First-principles data

When substitutional Br on the Te site (Br_Te) in zirconium(IV) telluride (C2/m, no. 12) (1 in 24) is calculated with r2SCAN+D3(BJ), the lattice constant a is 6.887 Å, the lattice constant b is 3.981 Å, the lattice constant c is 7.319 Å, the mean distance from the doped site to its 3 nearest neighbours is 2.870 Å and the change in volume per atom is -0.662 %.
When SnSiC2 (R3m) is calculated with r²SCAN, the lattice constant a is 3.316 Å and the lattice constant c is 17.22 Å.